DFT results

Cu$_2$AgKBr$_4$ in I222
functional: PET-OMat-S (machine-learned potential)
V/N: 30.6 Å3/atom

BiTa$_2$K$_3$O$_9$ in P$\bar{3}$m1, +2.25% (0001) biaxial strain
functional: hybrid DFT (HSE06)
unit-cell parameter a: 5.831 Å
cell length c: 6.877 Å
mass per unit volume: 6.824 g/cm³
mean nearest-neighbour (NN) spacing: 2.174 Å
d$_{min}$(O–first shell): 1.993 Å
longest O bond length in the first coordination shell: 2.099 Å

V4CrMn in P4/mmm
functional: hybrid DFT (HSE06)
V/N: 12.1 Å3/atom

MgSr$_2$As$_2$ in Cmc2$_1$
functional: DFT (r2SCAN)
highest phonon frequency at q = 0 for the cell used in the calculation: 281.9 cm^-1

H6NiPt in R-3
functional: BLYP
heat of formation: 0.06 eV per atom

SnGe$_6$C in P3m1, ε_[0001] = +1.5%, uniaxial
functional: DFT (LDA)
density of states within about 0.2 eV of the Fermi energy: 0.243 states/eV per atom
E$_{strained}$ − E$_{unstrained}$: 2.424 meV atom⁻¹
longitudinal stress in uniaxial tension (+) or compression (−): 2.353 GPa

NbTiK$_2$O$_6$ in Fm$\bar{3}$m
functional: DFT-PBEsol
softest optical mode frequency at q = 0 (negative if unstable): -95.85 cm^-1

PdRb$_2$OSe in Imm2
functional: DFT-PBEsol
reciprocal of the direction-averaged inverse hole effective mass: 1.337 m_0
G$_{Hill}$: 12.26 GPa
polycrystalline Young's modulus (Hill): 32.92 GPa
Poisson's ratio (Voigt–Reuss–Hill average): 0.343
polycrystalline P-wave velocity: 3.111 km/s